Computed values

We ran DFT (PBEsol) on Si substituting for Ti in a TiN(001)/monoclinic HfO2(010)/TiN(001) stack (interface 1, first electrode layer from the oxide, 5 nitrogen and 1 oxygen neighbours, N = 9.4×10¹³ cm⁻²) (remark: one site in one model; only its sign was checked against measurements) and found that its electron injection barrier shift (positive = EWF increase) is -0.08 eV.